Calculations on Ta2IrTe6 (C2/m, monoclinic) with r²SCAN+rVV10 yield an electrons per atom (filled shells, Te 5p) of 4.1 and a band centre from the Fermi level (filled shells, Te 5p) of -3.10 eV.
Calculations on Gd3CuSiS7 (P63) with r²SCAN yield an electrons per atom (filled shells, S 3p) of 4.7 and a band centre from the valence band top (filled shells, S 3p) of -2.73 eV.
Calculations on BaMg10Al2 (Fmmm, orthorhombic) with r²SCAN yield an electrons per atom (filled shells, Ba 5p) of 6.0, a band centre from the Fermi level (filled shells, Ba 5p) of -13.61 eV, an electrons per atom (filled shells, Al 3p) of 3.4 and a band centre from the Fermi level (filled shells, Al 3p) of -2.54 eV.
With r²SCAN, we obtain for HfWGa (Pmmn, orthorhombic) an electrons per atom (filled shells, Hf 5d) of 3.0, a band centre from the Fermi level (filled shells, Hf 5d) of -1.92 eV, an electrons per atom (filled shells, W 5d) of 5.0, a band centre from the Fermi level (filled shells, W 5d) of -2.70 eV, an electrons per atom (filled shells, Ga 4s) of 1.1 and a band centre from the Fermi level (filled shells, Ga 4s) of -7.23 eV.
Calculations on NiBO3 (R-3c, rhombohedral) with r²SCAN+U yield an electrons per atom (filled shells, Ni 3d) of 8.1, a band centre from the Fermi level (filled shells, Ni 3d) of -3.28 eV, an electrons per atom (filled shells, B 2p) of 1.0, a band centre from the Fermi level (filled shells, B 2p) of -5.14 eV, an electrons per atom (filled shells, O 2p) of 4.9 and a band centre from the Fermi level (filled shells, O 2p) of -3.65 eV.
Calculations on CrPd5Sb (P4/mmm, tetragonal) with r²SCAN yield an electrons per atom (filled shells, Cr 3d) of 4.8, a band centre from the Fermi level (filled shells, Cr 3d) of -1.61 eV, an electrons per atom (filled shells, Pd 4d) of 9.4, a band centre from the Fermi level (filled shells, Pd 4d) of -2.97 eV, an electrons per atom (filled shells, Sb 5s) of 1.5 and a band centre from the Fermi level (filled shells, Sb 5s) of -10.31 eV.
Calculations on Ba2Pd4In3Sb (P-4m2) with r²SCAN yield an electrons per atom (filled shells, Ba 5p) of 6.0, a band centre from the Fermi level (filled shells, Ba 5p) of -13.62 eV, an electrons per atom (filled shells, Pd 4d) of 9.4, a band centre from the Fermi level (filled shells, Pd 4d) of -2.95 eV, an electrons per atom (filled shells, In 5s) of 1.4 and a band centre from the Fermi level (filled shells, In 5s) of -5.49 eV.
With r²SCAN+rVV10, we obtain for AgInCl4 (P-42c, tetragonal) an electrons per atom (filled shells, Ag 4d) of 9.9, a band centre from the valence band top (filled shells, Ag 4d) of -1.36 eV, an electrons per atom (filled shells, In 5s) of 0.8, a band centre from the valence band top (filled shells, In 5s) of -6.90 eV, an electrons per atom (filled shells, In 5p) of 1.3 and an electrons per atom (filled shells, Cl 3p) of 5.4.
With r²SCAN+U, we obtain for BiFeSbO6 (P312, trigonal) an electrons per atom (filled shells, Bi 6s) of 1.6, a band centre from the Fermi level (filled shells, Bi 6s) of -8.55 eV, an electrons per atom (filled shells, Bi 6p) of 1.2, a band centre from the Fermi level (filled shells, Bi 6p) of -4.49 eV, an electrons per atom (filled shells, Fe 3d) of 5.6 and a band centre from the Fermi level (filled shells, Fe 3d) of -5.91 eV.
Calculations on Cu12Sb4S13 (I-43m, cubic) with r²SCAN yield an electrons per atom (filled shells, Cu 3d) of 9.7, a band centre from the Fermi level (filled shells, Cu 3d) of -2.05 eV, an electrons per atom (filled shells, Sb 5s) of 1.8, a band centre from the Fermi level (filled shells, Sb 5s) of -8.95 eV, an electrons per atom (filled shells, Sb 5p) of 2.6 and an electrons per atom (filled shells, S 3p) of 4.8.
With r²SCAN, we obtain for TaO (Pm-3m, cubic) an electrons per atom (filled shells, Ta 5d) of 3.4, a band centre from the Fermi level (filled shells, Ta 5d) of -3.92 eV, an electrons per atom (filled shells, O 2p) of 4.9 and a band centre from the Fermi level (filled shells, O 2p) of -7.69 eV.
Calculations on Fr4HfS4 (I-42m, tetragonal) with r²SCAN+rVV10 yield an electrons per atom (filled shells, Hf 5d) of 2.8, an electrons per atom (filled shells, S 3p) of 5.0 and a band centre from the valence band top (filled shells, S 3p) of -0.97 eV.
With r²SCAN, we obtain for YbCoC2 (Amm2, orthorhombic) an electrons per atom (filled shells, Yb 5d) of 1.9, a band centre from the Fermi level (filled shells, Yb 5d) of -4.57 eV, an electrons per atom (filled shells, Yb 4f) of 13.5, a band centre from the Fermi level (filled shells, Yb 4f) of -1.03 eV, an electrons per atom (filled shells, Co 3d) of 7.7 and a band centre from the Fermi level (filled shells, Co 3d) of -1.97 eV.
With r²SCAN, we obtain for Sr2Pd3Sn4Bi (P-4m2, tetragonal) an electrons per atom (filled shells, Bi 6s) of 1.8, a band centre from the Fermi level (filled shells, Bi 6s) of -11.41 eV, an electrons per atom (filled shells, Bi 6p) of 3.2 and a band centre from the Fermi level (filled shells, Bi 6p) of -3.89 eV.
Calculations on ZnGa2TeS3 (P1, triclinic) with r²SCAN yield an electrons per atom (filled shells, Zn 3d) of 10, a band centre from the valence band top (filled shells, Zn 3d) of -6.57 eV, an electrons per atom (filled shells, Ga 4s) of 1.0, a band centre from the valence band top (filled shells, Ga 4s) of -7.53 eV, an electrons per atom (filled shells, Ga 4p) of 1.7 and an electrons per atom (filled shells, Te 5s) of 1.7.
With r²SCAN+U, we obtain for AuNp(PO4)2 (P-1, triclinic) an electrons per atom (filled shells, P 3p) of 1.0, a band centre from the valence band top (filled shells, P 3p) of -6.21 eV, an electrons per atom (filled shells, O 2p) of 4.8 and a band centre from the valence band top (filled shells, O 2p) of -4.02 eV.
Calculations on ZrWSi (Pnma, orthorhombic) with r²SCAN yield an electrons per atom (filled shells, Zr 4d) of 3.2, a band centre from the Fermi level (filled shells, Zr 4d) of -2.55 eV, an electrons per atom (filled shells, W 5d) of 5.1, a band centre from the Fermi level (filled shells, W 5d) of -2.87 eV, an electrons per atom (filled shells, Si 3p) of 2.9 and a band centre from the Fermi level (filled shells, Si 3p) of -3.78 eV.
With r²SCAN, we obtain for La7Pt2Au2 (Imm2, orthorhombic) an electrons per atom (filled shells, Au 5d) of 9.5 and a band centre from the Fermi level (filled shells, Au 5d) of -5.05 eV.
With r²SCAN+rVV10, we obtain for Tl3Y3HfTe8 (R-3m) an electrons per atom (filled shells, Tl 6s) of 1.9, a band centre from the valence band top (filled shells, Tl 6s) of -5.31 eV, an electrons per atom (filled shells, Tl 6p) of 1.0, an electrons per atom (filled shells, Y 4d) of 1.9, an electrons per atom (filled shells, Hf 5d) of 2.6 and an electrons per atom (filled shells, Te 5s) of 1.7.
Calculations on Sc3Pd4Cd (R-3m) with r²SCAN yield an electrons per atom (filled shells, Sc 3d) of 1.8, a band centre from the Fermi level (filled shells, Sc 3d) of -2.44 eV, an electrons per atom (filled shells, Pd 4d) of 9.3, a band centre from the Fermi level (filled shells, Pd 4d) of -3.50 eV, an electrons per atom (filled shells, Cd 4d) of 10 and a band centre from the Fermi level (filled shells, Cd 4d) of -9.03 eV.
Calculations on C12H12CuN10O2 (P21/c) with r²SCAN+rVV10 yield an electrons per atom (filled shells, N 2p) of 3.3, a band centre from the valence band top (filled shells, N 2p) of -4.60 eV, an electrons per atom (filled shells, H 1s) of 0.6 and a band centre from the valence band top (filled shells, H 1s) of -6.43 eV.
Calculations on Sc4SnC2Te (P-6m2, hexagonal) with r²SCAN yield an electrons per atom (filled shells, Sc 3d) of 1.7, an electrons per atom (filled shells, Sn 5s) of 1.6, a band centre from the Fermi level (filled shells, Sn 5s) of -7.02 eV, an electrons per atom (filled shells, Sn 5p) of 2.9, a band centre from the Fermi level (filled shells, Sn 5p) of -2.17 eV and an electrons per atom (filled shells, C 2p) of 3.5.
Calculations on Ni5SiTe2 (I4/mmm) with r²SCAN+rVV10 yield an electrons per atom (filled shells, Ni 3d) of 8.9, a band centre from the Fermi level (filled shells, Ni 3d) of -2.35 eV, an electrons per atom (filled shells, Si 3p) of 3.1, a band centre from the Fermi level (filled shells, Si 3p) of -5.21 eV, an electrons per atom (filled shells, Te 5s) of 1.9 and a band centre from the Fermi level (filled shells, Te 5s) of -12.06 eV.
With r²SCAN+rVV10, we obtain for C16H2Br2F10N4 (P-1, triclinic) an electrons per atom (filled shells, Br 4p) of 4.9, a band centre from the valence band top (filled shells, Br 4p) of -1.86 eV, an electrons per atom (filled shells, F 2p) of 5.2 and a band centre from the valence band top (filled shells, F 2p) of -5.76 eV.
Calculations on V3Ir5 (Amm2, orthorhombic) with r²SCAN yield an electrons per atom (filled shells, V 3d) of 3.9, a band centre from the Fermi level (filled shells, V 3d) of -2.17 eV, an electrons per atom (filled shells, Ir 5d) of 7.9 and a band centre from the Fermi level (filled shells, Ir 5d) of -3.66 eV.
Calculations on HfNbZn6 (P4/mmm, tetragonal) with r²SCAN yield an electrons per atom (filled shells, Hf 5d) of 4.1, a band centre from the Fermi level (filled shells, Hf 5d) of -1.79 eV, an electrons per atom (filled shells, Nb 4d) of 5.3, a band centre from the Fermi level (filled shells, Nb 4d) of -1.61 eV, an electrons per atom (filled shells, Zn 3d) of 9.9 and a band centre from the Fermi level (filled shells, Zn 3d) of -7.11 eV.
With r²SCAN, we obtain for Sc3Pd4 (R-3, rhombohedral) an electrons per atom (filled shells, Sc 3d) of 1.7, a band centre from the Fermi level (filled shells, Sc 3d) of -2.58 eV, an electrons per atom (filled shells, Pd 4d) of 9.3 and a band centre from the Fermi level (filled shells, Pd 4d) of -3.58 eV.
Calculations on NaTlGaBr3 (P21/m, monoclinic) with r²SCAN+rVV10 yield an electrons per atom (filled shells, Tl 6s) of 1.9, a band centre from the valence band top (filled shells, Tl 6s) of -4.85 eV, an electrons per atom (filled shells, Tl 6p) of 0.8, an electrons per atom (filled shells, Ga 4s) of 1.5, a band centre from the valence band top (filled shells, Ga 4s) of -4.78 eV and an electrons per atom (filled shells, Ga 4p) of 1.5.
Calculations on SnPTe3 (Pc, monoclinic) with r²SCAN+rVV10 yield an electrons per atom (filled shells, Te 5s) of 1.9, a band centre from the valence band top (filled shells, Te 5s) of -10.77 eV, an electrons per atom (filled shells, Te 5p) of 4.2 and a band centre from the valence band top (filled shells, Te 5p) of -2.42 eV.
With r²SCAN, we obtain for Li2PbTa2O7 (I4/mmm, tetragonal) an electrons per atom (filled shells, O 2p) of 5.0 and a band centre from the valence band top (filled shells, O 2p) of -2.41 eV.
With r²SCAN, we obtain for Ca3Au3Al (C2/m, monoclinic) an electrons per atom (filled shells, Au 5d) of 9.8, a band centre from the Fermi level (filled shells, Au 5d) of -4.97 eV, an electrons per atom (filled shells, Al 3p) of 2.7 and a band centre from the Fermi level (filled shells, Al 3p) of -2.87 eV.
Calculations on Na3OsH7 (P42/mnm) with r²SCAN yield an electrons per atom (filled shells, Os 5d) of 7.3, a band centre from the valence band top (filled shells, Os 5d) of -1.84 eV, an electrons per atom (filled shells, H 1s) of 1.3 and a band centre from the valence band top (filled shells, H 1s) of -3.26 eV.